- Ti3P-type Ta3Si: DFT-r2SCAN bulk modulus 221 GPa
- two-layer AlO(OH) slab: r²SCAN+rVV10 W_sep 0.936 J/m^2, interfacial shear stiffness 151 GPa/nm, van der Waals gap (nucleus to nucleus) 0.522 Å